DFT results

r2SCAN+rVV10 + transition-state theory with a kT/h prefactor predicts that a Si dangling bond (three Si back bonds) near the interface of HfO2/SiO2/Si(001) (0.6 Å into the Si from interface 4, the lower (001) face of Si against SiO2, total charge 0, reaction: Si• + HF → Si-F + H) (remark: one path at one site in one model; the released atom ends up bonded, not free; the reactants have a lower arrangement; not checked against measurements) has a lg(kf/s⁻¹), ZPE-corrected, at 125 °C of -1.7 and a lg(kf/s⁻¹), ZPE-corrected, at 400 °C of 4.5.
HSE06 on r2SCAN geometries predicts that an In atom (bonded to 5 O; 3.24 Å from the defect) at an O vacancy (charge +2; the missing O was bonded to 1 In and 2 Ga; nearest metals Ga at 1.7 Å, Ga at 1.9 Å, In at 2.2 Å, In at 3.2 Å and Ga at 3.5 Å) in non-crystalline In-Ga oxide of metal composition In:Ga = 1:2 (remark: such values missed their lab check, which had only other elements; a learned potential made the glass) has a quadrupole coupling constant C_Q of ¹¹⁵In of 300 MHz.
r²SCAN predicts that a tungsten substitutional on aluminum in wurtzite AlN [P63mc] (global-minimum configuration found for each charge state) (remark: not checked against measurements) has a transition level ε(+2/+1) measured from the VBM of 1.76 eV, a pressure coefficient of the (+2/+1) transition level relative to the valence band maximum of -2 meV/GPa and a d(EC − ET)/dp, +2/+1 level of 44 meV/GPa.
scalar-relativistic r2SCAN predicts that an isolated pair of neutral Co and As atoms (lowest electronic state found, spin-unrestricted) (remark: spin-contaminated, so the true ground state's may differ) has a 2M_S at R = 1 Å of 2 and a 2M_S at R = 1.8 Å of 2.